| Crystal | Space group | Theory | Total magnetic moment per atom [μ_B/atom] |
|---|---|---|---|
| zinc-blende BP | F-43m | GGA-PBE | 0.00 |